Simulation summary

crystal, space group, system, functional, result
symmetric (210)[001] tilt GB (Σ = 5) in L1_2-phase Al3Sc decorated with N interstitials, -, solute coverage of 2.68 nm⁻², r²SCAN, minimum N-Al distance 1.93 Å; minimum N-Sc distance 2.12 Å; dilation normal to the GB plane relative to the clean GB 0.12 Å
interstitially N-doped Σ5 (210)[001] symmetric tilt GB in CsCl-type NiAl, -, solute coverage of 1.36 nm⁻², r²SCAN, minimum N-Al distance 1.87 Å; minimum N-Ni distance 2.03 Å; Bader charge of the N solute -2.43 e; dilation normal to the GB plane relative to the clean GB 0.06 Å
tetragonal CuAl2, "I4/mcm, #140", "N interstitial migration, at the highest-energy saddle point for 3D diffusion, N coordinated by 2 Al and 2 Cu", r²SCAN, minimum N-Al distance 1.79 Å; minimum N-Cu distance 2.11 Å; distance from N to the nearest ideal Al lattice site 1.43 Å; nitrogen hopping distance 4.24 Å
Al, Fm-3m, "F-N pair (F off-centre on a vacant Al site and interstitial N), 108-site supercell, 3.16 Å apart, sharing no host neighbours, F beside 3 Al, N beside 3 Al", r²SCAN, minimum N-Al distance 1.81 Å